1. rock salt niobium(IV) carbide, Bi incorporated on the Nb sublattice (Bi_Nb), 1 out of 16: SevenNet-l3i5 (machine-learned potential) ΔE_sub 7.23 eV
2. Zr2Ta3Ge4 (space group P21/c), Sc substituting for Ta (14-fold site), 1 in 12: HSE06 ΔE_sub -0.69 eV
3. cubic Laves phase TiCo2, Zn incorporated on the Ti sublattice (Zn_Ti), 1 out of 8: PBEsol ΔE_sub 1.00 eV
4. double perovskite strontium aluminum tantalate, Ag incorporated on the Al sublattice (Ag_Al), 1 out of 4: LDA (remark: doubtful: it includes the strain energy of another functional's geometry) ΔE_sub 10.32 eV
5. A15 Ti3Au, Ni incorporated on the Ti sublattice (Ni_Ti), 1 out of 24: PBEsol ΔE_sub 0.32 eV
6. orthorhombic Mg5Sb (space group No. 65), Sn incorporated on the Mg sublattice (Sn_Mg) (site 2 of 3), 1 out of 30: PBEsol ΔE_sub -0.26 eV
7. Ca2LaSe3 (space group P-3m1), Br substituting for Se (next to 3 Ca and 3 La), 1 in 12: AM05 (remark: doubtful: it includes the strain energy of another functional's geometry) ΔE_sub 1.02 eV
8. tetragonal gallium sesquisulfide (space group No. 109), Al incorporated on the Ga sublattice (Al_Ga), 1 out of 16: PET-OMat-S (machine-learned potential) ΔE_sub -0.97 eV